Relaxed structures from a DFT study of these cases:
- tetrakis(dimethylamido)hafnium adsorbed on a full inhibitor layer of butyltrihydroxysilane (bound by Si(nBu)(OH)3 → SiC4H11O3* + ½ H2; 5.1 per nm²) on bare Ru(0001)
- the reaction [C4H11O3Si]H* + Hf(NMe2)4 → [C4H11O3Si]Hf(NMe2)3* + HNMe2 (Hf(NMe2)4 = tetrakis(dimethylamido)hafnium) at a full inhibitor layer of butyltrihydroxysilane (bound by Si(nBu)(OH)3 → SiC4H11O3* + ½ H2; 5.1 per nm²) on bare Ru(0001)
- the reaction Hf(NMe2)4 → C8H23HfN4* + H* (by C-H scission; Hf(NMe2)4 = tetrakis(dimethylamido)hafnium) at a full inhibitor layer of butyltrihydroxysilane (bound by Si(nBu)(OH)3 → SiC4H11O3* + ½ H2; 5.1 per nm²) on bare Ru(0001)
- the reaction Hf(NMe2)4 → Hf(NMe2)3* + NMe2* (Hf(NMe2)4 = tetrakis(dimethylamido)hafnium) at a full inhibitor layer of butyltrihydroxysilane (bound by Si(nBu)(OH)3 → SiC4H11O3* + ½ H2; 5.1 per nm²) on bare Ru(0001)
- tetrakis(dimethylamido)hafnium adsorbed on a full inhibitor layer of butyltrihydroxysilane (bound by Si(nBu)(OH)3 → SiC4H11O3* + ½ H2; 5.1 per nm²), less one molecule per cell, on bare Ru(0001)
- the reaction [C4H10O3Si]H* + Hf(NMe2)4 → [C4H10O3Si]Hf(NMe2)3* + HNMe2 (Hf(NMe2)4 = tetrakis(dimethylamido)hafnium) at a full inhibitor layer of butyltrihydroxysilane (bound by Si(nBu)(OH)3 → SiC4H11O3* + ½ H2; 5.1 per nm²), less one molecule per cell, on bare Ru(0001)
- the reaction Hf(NMe2)4 → C8H23HfN4* + H* (by C-H scission; Hf(NMe2)4 = tetrakis(dimethylamido)hafnium) at a full inhibitor layer of butyltrihydroxysilane (bound by Si(nBu)(OH)3 → SiC4H11O3* + ½ H2; 5.1 per nm²), less one molecule per cell, on bare Ru(0001)
- the reaction Hf(NMe2)4 → Hf(NMe2)3* + NMe2* (Hf(NMe2)4 = tetrakis(dimethylamido)hafnium) at a full inhibitor layer of butyltrihydroxysilane (bound by Si(nBu)(OH)3 → SiC4H11O3* + ½ H2; 5.1 per nm²), less one molecule per cell, on bare Ru(0001)

They can include metastable forms and reference structures, such as a clean host or a free molecule. Learned potentials proposed many of the starting structures, and made any amorphous part.

A slab (C32H88O24Ru100Si8), relaxed in r2SCAN+rVV10 with the first 50 atoms held:
252
Lattice="13.485 0 0 -6.7425 11.6784 0 0 0 30" pbc="T T F"
Ru 0 1.557 6
Ru 2.697 1.557 6
Ru 5.394 1.557 6
Ru 8.091 1.557 6
Ru 10.788 1.557 6
Ru -1.349 3.893 6
Ru 1.348 3.893 6
Ru 4.045 3.893 6
Ru 6.742 3.893 6
Ru 9.439 3.893 6
Ru -2.697 6.229 6
Ru 0 6.229 6
Ru 2.697 6.229 6
Ru 5.394 6.229 6
Ru 8.091 6.229 6
Ru -4.046 8.564 6
Ru -1.349 8.564 6
Ru 1.348 8.564 6
Ru 4.045 8.564 6
Ru 6.742 8.564 6
Ru -5.394 10.9 6
Ru -2.697 10.9 6
Ru 0 10.9 6
Ru 2.697 10.9 6
Ru 5.394 10.9 6
Ru 1.348 0.779 8.126
Ru 4.045 0.779 8.126
Ru 6.742 0.779 8.126
Ru 9.439 0.779 8.126
Ru 12.136 0.779 8.126
Ru 0 3.114 8.126
Ru 2.697 3.114 8.126
Ru 5.394 3.114 8.126
Ru 8.091 3.114 8.126
Ru 10.788 3.114 8.126
Ru -1.349 5.45 8.126
Ru 1.348 5.45 8.126
Ru 4.045 5.45 8.126
Ru 6.742 5.45 8.126
Ru 9.439 5.45 8.126
Ru -2.697 7.786 8.126
Ru 0 7.786 8.126
Ru 2.697 7.786 8.126
Ru 5.394 7.786 8.126
Ru 8.091 7.786 8.126
Ru -4.046 10.121 8.126
Ru -1.349 10.121 8.126
Ru 1.348 10.121 8.126
Ru 4.045 10.121 8.126
Ru 6.742 10.121 8.126
Ru 10.79 1.561 10.247
Ru 4.038 3.895 10.227
Ru 2.694 6.234 10.242
Ru 5.399 6.231 10.243
Ru 2.699 1.546 10.251
Ru 5.383 1.547 10.254
Ru 0.004 1.556 10.262
Ru 8.089 1.563 10.258
Ru -1.344 3.891 10.264
Ru 1.342 3.881 10.259
Ru 6.747 3.894 10.252
Ru 9.444 3.897 10.266
Ru -2.693 6.22 10.259
Ru 0 6.221 10.271
Ru 8.087 6.235 10.265
Ru -4.048 8.568 10.265
Ru -1.335 8.566 10.266
Ru 1.352 8.564 10.262
Ru 4.051 8.571 10.251
Ru 6.749 8.571 10.257
Ru -5.385 10.902 10.269
Ru -2.692 10.9 10.276
Ru 0.002 10.901 10.259
Ru 2.7 10.901 10.254
Ru 5.399 10.904 10.255
Ru 4.032 5.445 12.238
Ru 1.332 0.796 12.283
Ru 4.017 0.779 12.34
Ru 6.733 0.792 12.284
Ru 9.437 0.787 12.287
Ru 12.165 0.783 12.263
Ru 0.016 3.083 12.34
Ru 2.684 3.09 12.26
Ru 5.346 3.127 12.251
Ru 8.098 3.127 12.295
Ru 10.796 3.093 12.304
Ru -1.353 5.442 12.309
Ru 1.386 5.413 12.277
Ru 6.709 5.434 12.295
Ru 9.425 5.471 12.307
Ru -2.677 7.775 12.266
Ru 0.031 7.766 12.316
Ru 2.722 7.772 12.282
Ru 5.399 7.773 12.282
Ru 8.077 7.811 12.303
Ru -4.025 10.131 12.329
Ru -1.311 10.118 12.313
Ru 1.361 10.118 12.289
Ru 4.049 10.138 12.283
Ru 6.743 10.169 12.324
O 3.975 0.868 14.415
O 6.655 1.005 14.45
O 10.745 3.028 14.446
O 5.113 3.224 14.386
O 6.52 5.244 14.384
O 2.919 7.599 14.35
O -2.58 7.713 14.389
O 8.029 7.967 14.428
O -1.132 10.037 14.406
O 4.045 10.239 14.373
O 9.393 0.783 14.536
O 1.742 5.225 14.451
O -1.422 5.473 14.455
O 5.373 7.724 14.477
O 1.383 10.162 14.473
H 9.294 3.155 14.61
O 8.265 3.261 14.568
H 5.67 4.081 14.554
O 9.182 5.664 14.59
H 8.943 6.636 14.64
H -2.199 6.812 14.629
H 4.355 7.771 14.632
H -4.489 9.148 14.616
O -3.801 9.898 14.588
O 6.469 10.108 14.605
H 5.424 10.268 14.587
H 10.114 1.432 14.73
H 7.448 1.53 14.673
O -0.108 3.291 14.677
H 1.112 4.521 14.736
H -0.367 6.634 14.732
O 0.288 7.394 14.748
H 0.38 10.193 14.677
Si 5.208 1.679 14.999
H 0.028 2.352 14.996
Si -1.596 3.987 15.082
Si 7.871 4.789 15.105
Si 1.785 6.772 15.106
Si 6.664 8.517 15.097
Si -2.333 9.216 15.061
Si 2.74 10.873 15.057
H 0.064 0.093 15.197
O 0.153 0.928 15.707
H -4.298 11.071 15.94
H 1.799 3.072 16.479
H 5.502 4.462 16.68
C 5.429 1.799 16.834
H -1.472 6.936 16.838
O -4.633 11.244 16.842
C -1.878 4.099 16.921
C 2.272 6.635 16.901
H 3.235 7.162 16.945
C 7 8.466 16.925
C -2.203 8.958 16.9
C 3.002 10.772 16.886
H 6.452 2.166 17.001
C 7.625 4.8 16.959
H -2.661 4.857 17.044
H -3.213 7.038 16.962
H 7.888 9.112 16.993
H 3.983 11.258 17.01
Si 1.097 0.816 17.066
H 2.524 5.583 17.091
H 3.193 9.71 17.093
H 10.251 2.444 17.231
H 4.779 2.587 17.221
H 7.368 7.464 17.164
H -1.239 9.361 17.227
H 7.993 3.84 17.338
H 5.872 6.043 17.267
C -2.28 7.49 17.325
H -0.816 11.438 17.282
H 4.219 0.111 17.391
C 1.875 2.471 17.391
H -0.985 4.526 17.396
C 6.153 4.991 17.378
H 8.27 5.551 17.43
H -2.968 9.551 17.408
H 11.933 2.024 17.457
H 2.945 2.297 17.528
C 5.208 0.513 17.618
C 11.199 2.812 17.647
H 5.542 9.865 17.71
H 8.565 0.702 17.751
H 1.034 8.178 17.786
H 1.107 10.79 17.942
C 1.377 7.161 18.02
C 6.009 8.914 17.995
C 2.061 11.328 17.952
H 0.47 6.551 18.103
H 5.174 8.206 18.07
O 0.195 0.493 18.397
H 1.493 4.305 18.492
H 6.609 11.273 18.488
C 1.33 3.228 18.613
H 0.25 3.089 18.69
C 5.83 4.519 18.796
C -2.187 7.296 18.837
H 6.213 3.503 18.928
H 4.74 4.445 18.897
C 5.328 0.712 19.123
H 9.767 4.743 19.14
H -1.929 6.253 19.055
C 11.051 2.986 19.162
H 9.192 7.012 19.216
H -1.363 7.903 19.223
H 10.438 0.007 19.274
H 8.897 3.22 19.286
H 3.01 7.79 19.255
H 7.535 9.73 19.279
C 2.717 11.195 19.325
H 6.341 1.051 19.367
H 4.656 1.523 19.424
C 2.109 7.173 19.359
H -3.772 8.685 19.36
C 6.687 9.039 19.36
H -1.549 3.504 19.545
H 2.927 10.135 19.503
H 11.053 2.002 19.64
C 9.805 3.749 19.588
H 2.468 6.159 19.578
C -3.476 7.654 19.557
H 7.14 8.077 19.606
H -1.103 10.302 19.643
H -2.783 10.824 19.713
H 7.443 5.568 19.811
C 1.966 2.79 19.928
H 3.034 3.04 19.91
C 6.365 5.413 19.903
H 5.878 6.39 19.878
C -1.756 11.137 19.916
H 1.897 1.701 20.018
H 0.889 8.69 20.312
H 5.371 10.482 20.321
H 8.487 1.154 20.368
C 8.669 0.083 20.494
C 1.262 7.682 20.515
C 5.764 9.477 20.488
H -3.387 7.533 20.638
H 4.907 8.804 20.581
H 0.958 11.269 20.598
H 9.769 3.875 20.672
H 0.393 7.039 20.679
H 6.179 4.978 20.887
H -1.661 11.298 20.992
C 1.306 3.447 21.132
H 1.355 4.538 21.062
H 0.251 3.167 21.193
H 1.832 7.719 21.445
H 6.288 9.483 21.445
H 2.469 11.627 21.432
H 1.784 3.152 22.067

A slab (C40H112HfN4O24Ru100Si8), relaxed in r2SCAN+rVV10 with the first 50 atoms held:
289
Lattice="13.485 0 0 -6.7425 11.6784 0 0 0 35" pbc="T T F"
Ru 0 1.557 6
Ru 2.697 1.557 6
Ru 5.394 1.557 6
Ru 8.091 1.557 6
Ru 10.788 1.557 6
Ru -1.349 3.893 6
Ru 1.348 3.893 6
Ru 4.045 3.893 6
Ru 6.742 3.893 6
Ru 9.439 3.893 6
Ru -2.697 6.229 6
Ru 0 6.229 6
Ru 2.697 6.229 6
Ru 5.394 6.229 6
Ru 8.091 6.229 6
Ru -4.046 8.564 6
Ru -1.349 8.564 6
Ru 1.348 8.564 6
Ru 4.045 8.564 6
Ru 6.742 8.564 6
Ru -5.394 10.9 6
Ru -2.697 10.9 6
Ru 0 10.9 6
Ru 2.697 10.9 6
Ru 5.394 10.9 6
Ru 1.348 0.779 8.126
Ru 4.045 0.779 8.126
Ru 6.742 0.779 8.126
Ru 9.439 0.779 8.126
Ru 12.136 0.779 8.126
Ru 0 3.114 8.126
Ru 2.697 3.114 8.126
Ru 5.394 3.114 8.126
Ru 8.091 3.114 8.126
Ru 10.788 3.114 8.126
Ru -1.349 5.45 8.126
Ru 1.348 5.45 8.126
Ru 4.045 5.45 8.126
Ru 6.742 5.45 8.126
Ru 9.439 5.45 8.126
Ru -2.697 7.786 8.126
Ru 0 7.786 8.126
Ru 2.697 7.786 8.126
Ru 5.394 7.786 8.126
Ru 8.091 7.786 8.126
Ru -4.046 10.121 8.126
Ru -1.349 10.121 8.126
Ru 1.348 10.121 8.126
Ru 4.045 10.121 8.126
Ru 6.742 10.121 8.126
Ru 2.699 1.546 10.242
Ru 8.093 1.563 10.243
Ru 10.796 1.561 10.244
Ru 4.036 3.897 10.234
Ru 5.399 6.228 10.242
Ru 0.008 1.555 10.26
Ru 5.379 1.552 10.252
Ru -1.339 3.89 10.261
Ru 1.347 3.881 10.266
Ru 6.742 3.9 10.256
Ru 9.447 3.901 10.257
Ru -2.694 6.22 10.254
Ru 0.003 6.217 10.264
Ru 2.694 6.23 10.253
Ru 8.081 6.236 10.273
Ru -4.054 8.57 10.266
Ru -1.34 8.569 10.257
Ru 1.352 8.563 10.259
Ru 4.05 8.572 10.252
Ru 6.748 8.571 10.26
Ru -5.388 10.901 10.272
Ru -2.694 10.901 10.278
Ru 0.002 10.896 10.253
Ru 2.703 10.898 10.255
Ru 5.4 10.9 10.262
Ru 4.027 5.431 12.247
Ru 1.339 0.791 12.283
Ru 4.029 0.783 12.346
Ru 6.748 0.789 12.255
Ru 9.445 0.79 12.276
Ru 12.175 0.778 12.264
Ru 0.026 3.078 12.34
Ru 2.693 3.099 12.266
Ru 5.349 3.132 12.264
Ru 8.108 3.13 12.268
Ru 10.802 3.098 12.295
Ru -1.357 5.438 12.301
Ru 1.388 5.408 12.308
Ru 6.701 5.435 12.329
Ru 9.425 5.475 12.303
Ru -2.685 7.779 12.256
Ru 0.019 7.765 12.293
Ru 2.718 7.778 12.282
Ru 5.389 7.768 12.274
Ru 8.068 7.813 12.314
Ru -4.035 10.138 12.334
Ru -1.314 10.12 12.311
Ru 1.362 10.12 12.292
Ru 4.052 10.139 12.295
Ru 6.746 10.171 12.339
O 4.096 0.821 14.404
O 6.76 0.965 14.383
O 5.198 3.191 14.41
O 8.305 3.233 14.433
O -1.419 5.457 14.446
O -2.631 7.737 14.368
O 2.858 7.697 14.364
O 5.315 7.707 14.423
O -1.165 10.056 14.4
O 4.053 10.258 14.391
O 9.43 0.818 14.517
H 9.353 3.147 14.521
O 10.743 3.059 14.451
O 6.548 5.224 14.513
O 0.133 7.466 14.499
O 7.994 7.949 14.463
O 1.407 10.194 14.515
H 7.566 1.475 14.6
O -0.138 3.143 14.553
H 5.74 4.069 14.603
O 1.524 5.391 14.594
O 9.186 5.668 14.562
H -0.465 6.645 14.567
H 8.886 6.628 14.624
H -2.27 6.851 14.64
H 4.307 7.796 14.605
H -4.546 9.182 14.635
O -3.865 9.932 14.611
H 10.143 1.479 14.714
O 6.484 10.076 14.722
H 0.42 10.276 14.71
H 5.468 10.28 14.662
H 2.222 4.768 14.829
Si 5.335 1.638 14.968
H -0.046 2.259 14.978
Si -2.386 9.251 15.031
Si -1.517 3.957 15.054
Si 7.942 4.712 15.103
Si 1.616 6.993 15.071
Si 6.602 8.453 15.111
Si 2.774 10.926 15.081
H 2.112 2.634 15.388
H 0.012 0.109 15.778
O 0.03 0.988 16.201
H 3.368 2.032 16.395
C 2.403 2.534 16.44
H -4.431 11.078 16.389
H 3.358 4.464 16.514
H 1.748 8.509 16.733
C 5.665 1.691 16.791
H -2.788 6.833 16.788
H 6.739 1.872 16.922
C -1.57 3.94 16.92
C 8.068 4.387 16.942
C 1.713 7.417 16.86
C 6.683 8.147 16.948
C -2.296 8.957 16.857
C 3.046 10.908 16.92
H 8.302 3.317 16.971
H 7.21 7.191 17.033
H 4.069 11.303 17.025
H 11.686 1.805 17.086
C 2.613 3.897 17.099
H 1.691 4.488 17.077
H -4.146 7.885 17.062
H -1.243 8.87 17.142
Si 1.322 1.243 17.233
H 5.17 2.561 17.222
H 10.184 2.69 17.197
H 2.712 7.159 17.226
H 3.137 9.849 17.186
H -0.844 11.274 17.216
H 4.247 0.149 17.253
H -0.534 4 17.279
H 5.952 4.552 17.311
H -2.056 4.856 17.278
H 8.974 4.877 17.31
C -3.094 7.738 17.325
O -4.69 11.428 17.259
H 4.717 7.366 17.354
H 7.38 8.892 17.359
H -2.673 9.831 17.388
C 5.261 0.427 17.538
C 11.231 2.699 17.513
H -0.335 7.151 17.554
H 4.89 9.059 17.742
H 8.904 1 17.81
C 5.406 8.095 17.793
H 1.112 11.276 17.844
C 6.882 4.643 17.879
C 0.682 7.134 17.953
C 2.154 11.592 17.959
H 6.922 5.679 18.206
H 0.827 6.135 18.361
C 3.116 3.805 18.531
H 4.442 5.507 18.516
H 3.924 3.072 18.577
H 0.538 9.162 18.594
H 6.481 10.145 18.639
O 0.964 1.613 18.759
C -2.976 7.506 18.829
C 11.295 2.601 19.035
H 7.562 2.923 19.003
H 9.254 5.759 18.981
H 2.802 5.874 19.025
H -2.048 6.963 19.037
C 0.876 8.213 19.029
C 5.306 0.576 19.051
H 5.861 3.211 19.137
C 6.823 3.722 19.12
C 3.594 5.127 19.083
H 2.324 3.417 19.163
H 8.393 7.257 19.207
H 1.956 8.331 19.15
H 12.787 0.051 19.259
H 4.599 1.356 19.344
H 10.884 1.639 19.347
H -1.141 2.595 19.339
H 0.211 4.241 19.329
H 5.914 6.689 19.349
C 5.669 7.745 19.263
H -2.872 8.472 19.332
H -5.054 11.123 19.282
H 6.293 0.933 19.354
H 9.515 3.743 19.416
C 9.335 6.749 19.414
C 2.637 11.257 19.371
H 3.716 11.44 19.415
H -2.482 4.683 19.536
H -1.111 10.165 19.526
H 2.519 10.184 19.524
H -2.798 10.659 19.528
C 6.47 10.765 19.532
H 6.565 8.269 19.589
C 10.554 3.713 19.746
C -1.788 10.978 19.79
H 3.65 7.465 20.024
H -4.917 8.973 20.039
H 3.892 5.048 20.131
N -5.66 10.957 20.085
C 4.537 8.06 20.23
H 4.242 9.108 20.18
C 0.424 4.604 20.335
H 1.166 5.405 20.258
H 5.842 10.312 20.291
H 8.729 1.404 20.366
H -0.8 7.863 20.397
C 0.272 8.05 20.418
C 8.693 0.32 20.508
C 7.008 4.376 20.485
H 9.426 6.628 20.496
H 7.645 0.028 20.598
H 7.96 4.895 20.578
H -0.497 5.065 20.732
H 6.214 5.096 20.694
Hf 1.059 1.531 20.837
H 10.552 3.58 20.828
C -5.122 9.766 20.754
H -1.753 11.111 20.874
H 3.832 2.871 21.004
H 0.742 7.238 20.971
H 0.431 8.966 20.994
N 0.909 3.548 21.176
H 6.968 3.616 21.271
H 4.837 7.846 21.26
H -4.195 10.026 21.262
H 9.177 0.098 21.462
H 7.653 9.382 21.486
H 4.888 1.629 21.695
C 3.934 2.162 21.827
N 2.806 1.255 21.874
N -0.504 1.052 22.102
H -1.285 3.002 22.163
H 10.978 1.721 22.27
H 2.024 4.838 22.432
H 4.962 11.053 22.376
C 1.234 4.072 22.489
H 6.694 10.703 22.473
C 11.997 2.014 22.568
C 5.938 11.451 22.704
H 4.018 2.745 22.759
C 2.913 0.372 23.016
H 0.358 4.548 22.96
H -2.945 11.396 22.953
H -4.71 11.411 23.109
H 1.578 3.277 23.154
H 11.999 2.083 23.668
H 5.89 11.533 23.801
H 3.003 0.941 23.955

A slab (C38H105HfN3O24Ru100Si8), relaxed in r2SCAN+rVV10 with the first 50 atoms held:
279
Lattice="13.485 0 0 -6.7425 11.6784 0 0 0 35" pbc="T T F"
Ru 0 1.557 6
Ru 2.697 1.557 6
Ru 5.394 1.557 6
Ru 8.091 1.557 6
Ru 10.788 1.557 6
Ru -1.349 3.893 6
Ru 1.348 3.893 6
Ru 4.045 3.893 6
Ru 6.742 3.893 6
Ru 9.439 3.893 6
Ru -2.697 6.229 6
Ru 0 6.229 6
Ru 2.697 6.229 6
Ru 5.394 6.229 6
Ru 8.091 6.229 6
Ru -4.046 8.564 6
Ru -1.349 8.564 6
Ru 1.348 8.564 6
Ru 4.045 8.564 6
Ru 6.742 8.564 6
Ru -5.394 10.9 6
Ru -2.697 10.9 6
Ru 0 10.9 6
Ru 2.697 10.9 6
Ru 5.394 10.9 6
Ru 1.348 0.779 8.126
Ru 4.045 0.779 8.126
Ru 6.742 0.779 8.126
Ru 9.439 0.779 8.126
Ru 12.136 0.779 8.126
Ru 0 3.114 8.126
Ru 2.697 3.114 8.126
Ru 5.394 3.114 8.126
Ru 8.091 3.114 8.126
Ru 10.788 3.114 8.126
Ru -1.349 5.45 8.126
Ru 1.348 5.45 8.126
Ru 4.045 5.45 8.126
Ru 6.742 5.45 8.126
Ru 9.439 5.45 8.126
Ru -2.697 7.786 8.126
Ru 0 7.786 8.126
Ru 2.697 7.786 8.126
Ru 5.394 7.786 8.126
Ru 8.091 7.786 8.126
Ru -4.046 10.121 8.126
Ru -1.349 10.121 8.126
Ru 1.348 10.121 8.126
Ru 4.045 10.121 8.126
Ru 6.742 10.121 8.126
Ru 2.699 1.546 10.244
Ru 10.792 1.561 10.244
Ru 4.036 3.897 10.234
Ru 5.398 6.225 10.239
Ru 4.047 8.568 10.248
Ru 0.008 1.555 10.257
Ru 5.381 1.551 10.258
Ru 8.087 1.563 10.252
Ru -1.341 3.889 10.262
Ru 1.347 3.885 10.271
Ru 6.743 3.9 10.257
Ru 9.445 3.899 10.26
Ru -2.693 6.22 10.254
Ru 0.005 6.218 10.267
Ru 2.691 6.23 10.258
Ru 8.083 6.235 10.27
Ru -4.05 8.569 10.265
Ru -1.337 8.569 10.26
Ru 1.352 8.564 10.262
Ru 6.75 8.57 10.254
Ru -5.384 10.902 10.267
Ru -2.692 10.902 10.277
Ru 0.002 10.902 10.26
Ru 2.698 10.901 10.251
Ru 5.399 10.901 10.251
Ru 4.025 5.433 12.247
Ru 1.339 0.79 12.279
Ru 4.019 0.787 12.348
Ru 6.734 0.796 12.286
Ru 9.438 0.791 12.277
Ru 12.168 0.777 12.257
Ru 0.021 3.078 12.337
Ru 2.688 3.103 12.268
Ru 5.345 3.139 12.261
Ru 8.102 3.13 12.278
Ru 10.796 3.096 12.3
Ru -1.352 5.433 12.298
Ru 1.391 5.406 12.321
Ru 6.703 5.437 12.328
Ru 9.424 5.474 12.302
Ru -2.68 7.774 12.26
Ru 0.026 7.761 12.3
Ru 2.72 7.779 12.291
Ru 5.392 7.765 12.268
Ru 8.074 7.812 12.306
Ru -4.027 10.134 12.332
Ru -1.31 10.123 12.31
Ru 1.363 10.123 12.293
Ru 4.049 10.139 12.274
Ru 6.745 10.164 12.318
O 4.003 0.886 14.423
O 5.129 3.258 14.394
O -1.391 5.434 14.426
O -2.603 7.72 14.379
O 2.884 7.71 14.379
O 5.343 7.708 14.417
O 8.023 7.95 14.447
O -1.137 10.063 14.391
O 4.066 10.265 14.355
O 9.424 0.816 14.5
O 6.671 1.029 14.462
H 9.333 3.143 14.546
O 10.726 3.054 14.473
O 8.287 3.239 14.461
O 6.55 5.237 14.519
O 9.193 5.665 14.547
O 0.18 7.421 14.516
O 1.415 10.199 14.51
O -0.164 3.085 14.553
H 5.705 4.115 14.597
H -0.409 6.594 14.571
H 8.908 6.628 14.61
H -2.225 6.839 14.645
H 4.335 7.795 14.607
H -4.498 9.165 14.645
O -3.813 9.91 14.607
O 6.477 10.077 14.561
H 5.432 10.259 14.556
H 10.131 1.481 14.705
H 7.46 1.577 14.653
H 0.425 10.28 14.702
O 1.609 5.374 14.767
H -0.113 2.168 14.917
H 2.391 4.822 14.892
Si 5.226 1.717 15.001
Si -2.335 9.234 15.036
Si -1.52 3.942 15.05
Si 7.942 4.731 15.115
Si 1.667 7.007 15.132
Si 6.633 8.486 15.068
Si 2.788 10.928 15.061
H 6.682 11.562 15.469
O -0.068 0.725 15.976
H -4.324 11.058 16.101
H 1.295 3.01 16.206
H 2.799 2.173 16.353
C 5.459 1.888 16.833
H 1.382 8.568 16.82
C -2.103 8.897 16.836
C 1.898 2.443 16.919
C -1.538 4.065 16.911
H -3.557 7.278 16.904
C 1.713 7.522 16.913
H -1.17 8.315 16.861
C 6.656 8.413 16.919
C 3.125 10.896 16.878
H 6.479 2.275 16.966
H 8.262 3.369 17.034
C 8.134 4.457 16.957
O -4.672 11.202 16.999
H 4.042 11.494 16.995
H 3.452 9.867 17.059
Si 1.057 0.796 17.203
H 11.841 1.927 17.24
H 4.798 2.665 17.231
H -0.5 4.285 17.197
H 9.12 4.86 17.223
H -2.106 4.963 17.185
H 2.761 7.587 17.212
H 7.514 7.801 17.216
H 4.524 8.417 17.208
H -0.831 11.493 17.159
H 5.238 6.83 17.302
H 6.881 9.421 17.292
H -1.906 9.811 17.392
C -3.219 8.118 17.527
H 4.265 0.252 17.552
C 5.301 0.596 17.627
H 10.362 2.776 17.628
C 5.395 7.877 17.586
C 11.454 2.842 17.694
H 2.965 4.128 17.739
H 6.099 4.724 17.686
H -0.031 6.453 17.69
H -4.08 8.781 17.654
H 1.194 10.697 17.832
H 8.588 0.647 17.891
C 7.127 4.894 18.025
C 0.925 6.858 18.043
C 2.123 11.266 17.965
C 2.267 3.352 18.088
H 7.217 5.968 18.193
H 1.379 3.9 18.422
H 1.494 6.003 18.42
O 0.411 0.641 18.678
H -1.929 6.917 18.742
C -2.782 7.588 18.884
H -0.129 8.526 18.889
H 3.412 1.744 18.952
C 5.701 0.739 19.091
H 9.324 5.947 19.105
C 5.448 8.011 19.101
H 6.788 0.746 19.162
C -1.613 2.856 19.165
H -0.518 2.923 19.189
C 0.674 7.843 19.184
C 2.89 2.641 19.284
H 6.898 3.161 19.277
C 7.376 4.142 19.339
H 1.558 8.474 19.298
H 3.133 9.945 19.295
C 2.709 10.955 19.343
H 8.446 3.932 19.413
H 5.464 9.078 19.353
H 5.379 1.713 19.459
H 4.665 3.834 19.457
H 4.229 6.273 19.486
H 6.399 7.603 19.462
H -2.406 8.42 19.489
H 3.567 11.61 19.532
H 11.588 1.892 19.609
H -1.94 4.955 19.566
C -3.891 6.867 19.622
H 3.342 7.787 19.565
H -1.347 10.34 19.647
H 8.699 7.487 19.676
H -5.53 9.905 19.689
C 4.296 7.316 19.805
H 2.107 2.295 19.965
C -2.192 3.984 19.994
C -1.631 11.34 19.985
H -2.723 11.397 19.978
C 3.817 3.538 20.078
H 10.207 3.915 20.052
H 0.825 10.432 20.271
H 3.305 4.45 20.39
H -0.497 6.514 20.449
H -3.937 9.596 20.381
C 0.355 7.193 20.52
C 1.718 11.016 20.497
H 0.828 4.135 20.587
C 6.933 4.864 20.605
H 5.886 5.161 20.565
H -3.603 6.599 20.641
C -4.97 9.869 20.63
H 8.14 0.36 20.71
Hf 0.342 0.784 20.678
H 7.522 5.769 20.765
H 1.211 6.611 20.875
H 4.409 7.33 20.892
H 4.208 3.048 20.973
H -1.807 3.964 21.014
H -1.293 11.446 21.019
H 8.101 9.053 21.243
H 0.123 7.941 21.282
N -5.021 11.14 21.322
H 2.151 10.613 21.414
N 12.127 0.021 21.521
H 7.062 4.226 21.483
H 5.973 9.682 21.513
H 4.227 9.917 21.461
C 0.815 3.867 21.645
H 10.144 0.779 21.696
N 0.569 2.459 21.831
C 5.162 10.315 21.878
H 11.429 1.942 22.02
C 11.141 0.895 22.132
H 1.775 4.175 22.084
H 0.038 4.478 22.128
H -3.215 10.782 22.342
C -4.245 11.108 22.542
H 2.545 0.417 23.001
H 5.109 10.19 22.972
H 11.05 0.691 23.211
C 0.456 2.155 23.251
H -4.67 10.406 23.276
H 0.242 1.094 23.415
H -0.356 2.729 23.719
H 1.384 2.394 23.791
